Simulation summary

4H-SiC [P63mc], interstitial Pt, 4H polytype, charge 0 / r²SCAN (remark: such values missed their lab check; the frozen core may make Si's shifts 10 to 20% too large) / initial-state Si 2p binding-energy shift from the perfect crystal (one atom 3.2 Å from the defect's centre): 0.32 eV / initial-state Si 2p binding-energy shift from the perfect crystal (one atom 3.5 Å from the defect's centre): -0.44 eV